RbTlIn2I4 in P2/m, no. 10 by PBEsol (remark: doubtful) => CBM effective mass 0.30 m0
La2VAsO8 in I-4m2 by M11-L => CBM effective mass 2.00 m0
CaMg2AsP in Cmmm, no. 65 by TPSS (remark: doubtful) => CBM effective mass 0.28 m0
HgZnSSe in Cm by r2SCAN => CBM effective mass 0.07 m0
Cu2CdSiS4 in I-42m, no. 121 by HSE06 => CBM effective mass 0.23 m0
CsRbLi2SiO4 in P-1, no. 2 by PBEsol => CBM effective mass 0.44 m0
MnSn4Se5 in I4, no. 79 by r2SCAN => CBM effective mass 0.24 m0
Lu4Te3S2O2 in C2, no. 5 by mTASK (remark: doubtful) => CBM effective mass 0.25 m0
RhTeBr in C2/m, no. 12, freestanding sheet, 1 layer thick by r²SCAN+D3(BJ) => CBM effective mass 0.38 m0
ZnSiP2 (zinc silicon diphosphide) in C2, no. 5 by r²SCAN-L => CBM effective mass 0.40 m0 [expt.: ZnSiP2 (I-42d): electron mass 0.4 m_e (single crystal)]
PbAl2SnO6 in Amm2, no. 38 by PBEsol => CBM effective mass 0.60 m0
CsRbMgCrH6 in P3m1, no. 156 by SCAN+rVV10 => CBM effective mass 1.61 m0
SnPbTi2O6 in I4mm, no. 107 by mBJ (remark: doubtful) => CBM effective mass 1.36 m0
Sr2ZnO2I2 in I4/mmm by EV93 => CBM effective mass 0.39 m0
Zn7S3Te3Se in Cm, no. 8 by PBEsol => CBM effective mass 0.11 m0
Zn3Cd3S4Se2 in P1 by r2SCAN => CBM effective mass 0.15 m0
Ga3AlAs4 in Fmm2, no. 42 by r2SCAN => CBM effective mass 0.08 m0
Y2ScGaC2O2 in P2/m, no. 10 by PBEsol => CBM effective mass 0.33 m0
Hf3S5Te in R3, no. 146 by rev-vdW-DF2 => CBM effective mass 0.53 m0
AgCuGa2Te3Se in P1 by PBEsol (remark: doubtful: the gap is so narrow that the bands may be inverted) => CBM effective mass 0.03 m0
MgCd2ZnS4 in R3m, no. 160 by r2SCAN => CBM effective mass 0.20 m0
Ba2YInAg2S2Se4 in C2/m, no. 12 by rSCAN => CBM effective mass 0.24 m0
HfZr2S3Se3 in R3, sheet, 2 layers by r²SCAN+D3(BJ) => CBM effective mass 0.47 m0
TiGeTe6 in C2/m, no. 12, freestanding sheet, thickness of 2 layers by rev-vdW-DF2 => CBM effective mass 0.12 m0